At the r²SCAN level, NaGaBr3 (#12) shows a mean distance between the sodium site and the 9 closest atoms of 3.517 angstrom.